Computed values

AsNb<sub>2</sub>Ni [P2<sub>1</sub>/m, no. 11] | BEEF-vdW (remark: doubtful: it includes the strain energy of another functional's geometry) | formation energy -0.44 eV/atom
InSb-IV [Cmcm], W substituting for In (site 1 of 2), 1 in 12 | PBEsol | substitution energy 2.26 eV
Al<sub>4</sub>As<sub>7</sub>Ga<sub>3</sub>InSb [P1, no. 1] | PET-OMAD-S (machine-learned potential) | shear modulus (Hill average) 33.12 GPa | Young's modulus (Hill average) 84.15 GPa | highest zone-centre vibration of the computed cell 358.0 cm⁻¹ | energy of mixing from InGa3Al4As8 and InGa3Al4Sb8 in the C2 structure 12.49 meV/atom | Poisson's ratio (Hill average) 0.270 | Vickers hardness (empirical estimate) 5.002 GPa
BiIn<sub>2</sub>Sr, (100) thin film, ~10 Å thick, indexed on the ordered crystal's axes, outermost In replaced by Al | PBEsol | work function 3.97 eV
BaMnZnF6 [P312], neutral F vacancy, 27-atom cell | CAM-B3LYP | computed widest gap near the Fermi level 4.752 eV | computed gap between filled and empty levels 4.752 eV | net spin moment of the cell 14 μB | largest spin moment on one atom 4.628 μB
AgC<sub>2</sub>N<sub>2</sub>Na [R-3m, no. 166], Hg at the Ag position, site fraction 1/4 | r²SCAN (remark: doubtful) | mean distance from the doped site to its 2 nearest neighbours 1.997 Å
CrFrSe<sub>2</sub>, (11-20) thin film, ~8 Å thick, indexed on the ordered crystal's axes, outermost Fr replaced by Cs | HSE06 | net magnetic moment 0.75 μB/atom
AgPdY<sub>2</sub> [P4/mmm, no. 123], neutral Y vacancy, pure-element reservoirs, 32-atom supercell | r2SCAN+SOC (remark: doubtful: it includes the strain energy of another functional's geometry) | formation energy 1.76 eV
B2 CuPd [Pm-3m, no. 221], Si at the Cu position, x_Si = 25% | PBEsol+DMFT | largest lasting moment of a d shell in the paramagnet 0.000 μB | largest instantaneous moment of a d shell 0.641 μB
CGeSi<sub>3</sub> [R3m, no. 160], Co at the Si position (site 3 of 6), site fraction 1/18 | HSE06 | density of states within about 0.4 eV of the Fermi level 0.113 states/eV per atom
Ge<sub>2</sub>IrPt [P2<sub>1</sub>/m, no. 11], neutral Pt vacancy, pure-element reservoirs, 32-atom supercell | PET-OMAD-S (machine-learned potential) | formation energy 1.48 eV
Al<sub>4</sub>Cu(11-20) [R-3m, no. 166], film thickness 11.2 Å | r2SCAN+D3(BJ) | density of states within about 0.2 eV of the Fermi level 0.376 states/eV per atom